First-principles data

Within r2SCAN with HSE06 band edges, a gallium atom occupying a lithium lattice site (Ga_Li) in rhombohedral LiNbO3 [R3c, rhombohedral] (chemical potentials referenced to the elemental phases) (remark: not checked against measurements) is found to have a formation energy (EF = Eg/2) of -0.46 eV and a most stable charge state with the Fermi level at midgap of 2 e. Within rev-vdW-DF2 with HSE06 band edges, interstitial Ru in YAl3N4 [Cm] (an ordered alloy, with the pure elements as reservoirs) (remark: a lower state may be missing; the guest may have taken a host atom's site; not checked against measurements) is found to have a formation energy (EF = Eg/2) of 3.81 eV and a most stable charge state with the Fermi level at midgap of 2 e. Within r2SCAN with HSE06 band edges, a nitrogen atom occupying a fluorine lattice site (N_F) in rhombohedral AlF3 (chemical potentials referenced to the elemental phases) (remark: not checked against measurements) is found to have a formation energy (EF = Eg/2) of 7.71 eV and a most stable charge state with the Fermi level at midgap of 0.00 e. Within hybrid DFT (HSE06), a hydrogen atom occupying a sulfur lattice site (H_S) in hexagonal CdS (chemical potentials referenced to the elemental phases) (remark: not checked against measurements) is found to have a formation energy (EF = Eg/2) of 2.23 eV, a most stable charge state with the Fermi level at midgap of 1 e and a charge-state +1 formation energy (EF at the VB maximum) of 1.11 eV. A hafnium atom occupying a titanium lattice site (Hf_Ti) in tetragonal PbTiO3 [P4mm, tetragonal] (chemical potentials referenced to the elemental phases) was studied in rev-vdW-DF2 with HSE06 band edges (remark: not checked against measurements), where its formation energy (EF = Eg/2) equals -0.66 eV and its most stable charge state with the Fermi level at midgap equals 0.00 e. Within hybrid DFT (HSE06), a silver atom occupying a carbon lattice site (Ag_C) in 4H-SiC (2b site, 4 Si neighbours, mean distance 1.88 Å, μi = μi(elemental phase)) (remark: not checked against measurements) is found to have a formation energy (EF = Eg/2) of 8.13 eV, a most stable charge state with the Fermi level at midgap of 2 e, a charge-state +3 formation energy (EF at the VB maximum) of 3.90 eV, a charge-state +2 formation energy (EF at the VB maximum) of 4.99 eV and a charge-state -1 formation energy (EF at the VB maximum) of 11.66 eV. Within rev-vdW-DF2 with HSE06 band edges, an arsenic atom occupying a germanium lattice site (As_Ge) in argutite (GeO2) (chemical potentials referenced to the elemental phases) (remark: not checked against measurements) is found to have a formation energy (EF = Eg/2) of 1.35 eV and a most stable charge state with the Fermi level at midgap of 1 e. Within hybrid DFT (HSE06), a carbon atom occupying an antimony lattice site (C_Sb) in InSb-I (chemical potentials referenced to the elemental phases) (remark: an unsure finite-size correction; not checked against measurements) is found to have a formation energy (EF = Eg/2) of 3.59 eV, a most stable charge state with the Fermi level at midgap of -1 e and a charge-state -1 formation energy (EF at the VB maximum) of 3.77 eV. Within hybrid DFT (HSE06), a tungsten atom occupying a tantalum lattice site (W_Ta) in orthorhombic Ta3N5 (8f position, 6-fold N coordination at mean distance 2.09 Å, μi set to the elemental phases) (remark: a hybrid suits this metal reservoir poorly; not checked against measurements) is found to have a formation energy (EF = Eg/2) of 1.93 eV, a most stable charge state with the Fermi level at midgap of 1 e, a charge-state +1 formation energy (EF at the VB maximum) of 0.80 eV and a charge-state 0 formation energy (EF at the VB maximum) of 2.99 eV. Within hybrid DFT (HSE06), a substitutional selenium atom (Se_Te) in trigonal Te [P3121, trigonal] (chemical potentials referenced to the elemental phases) (remark: an unsure finite-size correction; not checked against measurements) is found to have a formation energy (EF = Eg/2) of 0.04 eV, a most stable charge state with the Fermi level at midgap of 0.00 e and a charge-state 0 formation energy (EF at the VB maximum) of 0.04 eV. Within rev-vdW-DF2 with HSE06 band edges, an indium atom occupying a titanium lattice site (In_Ti) in rutile (TiO2) (chemical potentials referenced to the elemental phases) (remark: not checked against measurements) is found to have a formation energy (EF = Eg/2) of 5.53 eV and a most stable charge state with the Fermi level at midgap of -1 e. An antimony atom occupying an aluminum lattice site (Sb_Al) in CuAu-ordered Ga0.5Al0.5As [P-4m2, tetragonal] (ordered alloy, chemical potentials referenced to the elemental phases) was studied in r2SCAN with HSE06 band edges (remark: not checked against measurements), where its formation energy (EF = Eg/2) equals 2.86 eV and its most stable charge state with the Fermi level at midgap equals 1 e. Within r2SCAN with HSE06 band edges, iron at an interstitial site (Fe_i) in monoclinic HfO2 (under the most favourable growth conditions for the dopant, Δμ_Fe = 0 eV relative to the elemental phase) (remark: a lower state may be missing; not checked against measurements) is found to have a formation energy (EF = Eg/2) of 2.30 eV. As on Sb's site in orthorhombic Sb2Se3 [Pnma] (on the 4c site with 5 Se neighbours at a mean 2.84 Å, with the pure elements as reservoirs) was studied in rev-vdW-DF2 with HSE06 band edges (remark: not checked against measurements), where its formation energy (EF = Eg/2) equals 0.39 eV and its most stable charge state with the Fermi level at midgap equals 0.00 e. Within r2SCAN with HSE06 band edges, P on Ga's site in beta-Ga2O3 [C2/m] (on the 4i site with 4 O neighbours at a mean 1.85 Å, with the pure elements as reservoirs) (remark: not checked against measurements) is found to have a formation energy (EF = Eg/2) of -1.74 eV and a most stable charge state with the Fermi level at midgap of 2 e. Within r2SCAN+rVV10 with HSE06 band edges, an oxygen atom occupying an arsenic lattice site (O_As) in cubic InAs [F-43m, cubic] (chemical potentials referenced to the elemental phases) (remark: not checked against measurements) is found to have a formation energy (EF = Eg/2) of -0.92 eV and a most stable charge state with the Fermi level at midgap of 1 e. Within r2SCAN with HSE06 band edges, a boron atom occupying a hafnium lattice site (B_Hf) in ordered Hf0.5Zr0.5O2 [P21, monoclinic] (ordered alloy, chemical potentials referenced to the elemental phases) (remark: not checked against measurements) is found to have a formation energy (EF = Eg/2) of 5.69 eV and a most stable charge state with the Fermi level at midgap of -1 e. Within r2SCAN with HSE06 band edges, Cu on Ba's site in rhombohedral BaTiO3 [R3m] (with the pure elements as reservoirs) (remark: not checked against measurements) is found to have a formation energy (EF = Eg/2) of 6.90 eV and a most stable charge state with the Fermi level at midgap of 0.00 e. Within r2SCAN with HSE06 band edges, a titanium atom occupying an indium lattice site (Ti_In) in ZnInGaO4 [R3m, rhombohedral] (chemical potentials referenced to the elemental phases) (remark: not checked against measurements) is found to have a formation energy (EF = Eg/2) of -4.61 eV and a most stable charge state with the Fermi level at midgap of 1 e. Within r2SCAN+rVV10 with HSE06 band edges, an iron atom occupying an antimony lattice site (Fe_Sb) in tellurantimony (Sb2Te3) (chemical potentials referenced to the elemental phases) (remark: an unsure finite-size correction; not checked against measurements) is found to have a formation energy (EF = Eg/2) of 0.45 eV and a most stable charge state with the Fermi level at midgap of -1 e. Within rev-vdW-DF2 with HSE06 band edges, Co on In's site in wurtzite InN [P63mc] (with the pure elements as reservoirs) (remark: an unsure finite-size correction; not checked against measurements) is found to have a formation energy (EF = Eg/2) of 0.99 eV and a most stable charge state with the Fermi level at midgap of 2 e. A molybdenum atom occupying a boron lattice site (Mo_B) in zinc-blende BP [F-43m, cubic] (chemical potentials referenced to the elemental phases) was studied in hybrid DFT (HSE06) (remark: a hybrid suits this metal reservoir poorly; not checked against measurements), where its formation energy (EF = Eg/2) equals 4.98 eV, its most stable charge state with the Fermi level at midgap equals 0.00 e, its charge-state +1 formation energy (EF at the VB maximum) equals 4.23 eV, its charge-state 0 formation energy (EF at the VB maximum) equals 4.98 eV and its charge-state -1 formation energy (EF at the VB maximum) equals 6.39 eV. Within hybrid DFT (HSE06), a lead atom occupying a silicon lattice site (Pb_Si) in α-Si3N4 (Wyckoff position 6c, 4-fold coordinated by N, mean distance 1.74 Å, elemental reservoirs) (remark: not checked against measurements) is found to have a formation energy (EF = Eg/2) of 7.11 eV, a most stable charge state with the Fermi level at midgap of 0.00 e, a charge-state 0 formation energy (EF at the VB maximum) of 7.11 eV and a charge-state -2 formation energy (EF at the VB maximum) of 13.83 eV. A chlorine atom occupying a selenium lattice site (Cl_Se) in As2Se3 [C2/m, monoclinic] (4i lattice site bonded to 3 As, mean bond length 2.62 Å, formation energies referenced to the elements in their standard phases) was studied in rev-vdW-DF2 with HSE06 band edges (remark: not checked against measurements), where its formation energy (EF = Eg/2) equals -0.73 eV and its most stable charge state with the Fermi level at midgap equals 1 e.